DFT results

## tetragonal Ru2Co11NiZn2 (I4/mmm), +2% isotropic strain within the (001) plane
PET-OMat-S (machine-learned potential) results
energy relative to the unstrained cell: 4.952 meV/atom
mean in-plane stress, positive in tension: 3.065 GPa

## GeSc4Se7 (P-3m1), +0.75% uniaxial strain along [11-20]
r2SCAN+rVV10 results
energy relative to the unstrained cell: 0.361 meV/atom
uniaxial stress, positive in tension: 0.693 GPa